With r²SCAN, we obtain for Mn2Pd5In (Pbam) a mean atoms-in-molecules (AIM) charge on Mn of 0.91 e, a mean atoms-in-molecules (AIM) charge on Pd of -0.49 e and a mean atoms-in-molecules (AIM) charge on In of 0.62 e.